Compound  Space group  Theory  Formation energy from the elements [eV/atom]  lab value
BiScS3  Pnma, No. 62  DFT-r2SCAN  -1.31  -
CsCrVO3F3  Pnma, No. 62  r2SCAN+U  -2.76  -
NbGe2  Cmcm, No. 63  DFT-r2SCAN  -0.18  NbGe2 (P6222): formation enthalpy = -20.8 kcal/mol (298 K)
SiB2O5  C2, No. 5  DFT-HSE06  -2.58  -
BaHfSe3  P2_1/c, No. 14  DFT-r2SCAN  -1.90  -
Hf2TiPt2AuZn3  Cmcm, No. 63  DFT-PBEsol  -0.65  -
Pb2MgMn2Se3Br4  C2/m  r2SCAN+U+rVV10  -1.09  -
KC6  P6/mmm, No. 191  DFT-r2SCAN  -0.04  -
Na2N  I4/mmm  r2SCAN+rVV10  -0.04  -
TlCuO  C2/c  r2SCAN+U  -0.61  -
Tl3Ge3S2  P-3m1  r2SCAN+rVV10  -0.26  -
Sc3Au3SnGe2  P3m1  SCAN  -0.99  -
Ca3As2F4  Pmm2, No. 25  DFT-r2SCAN  -3.08  -
Ta4C3  C2/m  DFT-r2SCAN  -0.69  -
Ba3Se4  C2/m, No. 12  r2SCAN+rVV10  -1.99  -
SrGe3Se4  R3m, No. 160  B3LYP  -0.73  -
Sc2CoGa2Al10  P4/mmm, No. 123  DFT-PBEsol  -0.35  -
ZnCN2  I-4m2  r2SCAN+rVV10  -0.16  -
PtHfO4  Pmn2_1, No. 31  DFT-r2SCAN  -2.17  -
LuYFe4  F-43m  DFT-r2SCAN  0.00  -
zinc-blende GaAs  -  DFT-r2SCAN  -0.45  formation enthalpy = -17 kcal/mol (298 K)
Sr8BiSb3Se2  C2, No. 5  r2SCAN+rVV10  -1.54  -
Hf4CN3  R-3m, No. 166  DFT-r2SCAN  -1.70  -
Pd3As2Se4  C2/c, No. 15  r2SCAN+rVV10  -0.33  -
Sn9W4S23  P3, No. 143  HSE06+D3  -0.60  -
Sc3TiN4  Cmmm  DFT-r2SCAN  -2.12  -
Sc3Zr2Mo4C9  R-3m  DFT-r2SCAN  -0.54  -
La6YCd  Fm-3m, No. 225  DFT-PBEsol  -0.07  -
LaSbSiO6  P6_322, No. 182  DFT-HSE06  -2.56  -
Cu6AlSi  Pmm2, No. 25  DFT-r2SCAN  -0.08  -
B2O3NH3  P2_1, No. 4  HSE06+D3  -1.52  -
Ag6Zn2Si  Imm2, No. 44  DFT-r2SCAN  0.04  -